Computed values

compound, symmetry, case, functional, remark, substitution energy [eV]
Zn3Hf3N, "Fd-3m, cubic", "Pt on the Zn site (PtZn) (6-fold site), substituted fraction x = 1/12", r2SCAN+D3(BJ), doubtful: it includes the strain energy of another functional's geometry, -1.71
davemaoite (CaSiO3), "Pm-3m, cubic", "Ba on the Ca site (BaCa), substituted fraction x = 1/8", r2SCAN meta-GGA, -, 2.24
NbW2TiO8, "Pmm2, orthorhombic", "Sc on the W site (ScW) (site 2 of 2), substituted fraction x = 1/4", r2SCAN meta-GGA, -, -6.66
BaPtN, P42/mmc, "Pb substituting for Pt, 1 in 8", GAM, -, 2.68